DFT results

bixbyite scandium sesquioxide, hydrogen incorporated on the oxygen sublattice (H_O), 1 out of 24; r²SCAN+D3(BJ)-ATM; net spin magnetic moment per cell: 1 μ_B; maximum spin magnetic moment on a single atom: 0.145 μ_B